formula; symmetry; system; functional; distance between Fe and its 4 nearest Ga neighbours [Å]; spring constant along the Fe–Ga axis for each of the 4 nearest Ga atoms [eV/Å²]; distance between Fe and its 6 nearest As neighbours [Å]; spring constant along the Fe–As axis for each of the 6 nearest As atoms [eV/Å²]
zincblende GaAs; F-43m, #216; Fe interstitial defect, charge q = 0, 2S = 2; DFT-PBEsol; 2.51; 2.6; 2.85; 0.6